Computed values

initially bare tetragonal SrTiO3(001), SrO-ended, after replacing 14.9 O per nm² by S, periodic surface cell, 1.21 nm² in area
functional: r²SCAN+rVV10
remark: a rebuilt layer, which a real surface needn't reach; from a provisional projection; the slab may be too thin
pre-modification mean ICOHP of the back bonds to O that survive, at surface Sr that becomes bonded to 1 added S: -0.55 eV
avg. ICOHP (Sr–O back bonds, intact), after modification, surface Sr bound to 1 added S: -0.60 eV